DFT results

WEuBaO5 (space group Pnma) / r²SCAN (remark: the magnetic order is undecided) / largest atomic moment 6.66 μB / magnetisation 0.72 T / lead of parallel spins over the best other order 2 meV per magnetic atom